Computed values

monoclinic ordered Cd0.5Hg0.5S0.75Se0.25 (Pm, no. 6)
functional: Stillinger-Weber (force field)
remark: without LO-TO splitting
top optical phonon: 367 cm⁻¹

Hf3Ti2S5Se5 (Cm), -3% biaxial strain in the (010) plane
functional: rVV10
volume: 22.1 Å³ per atom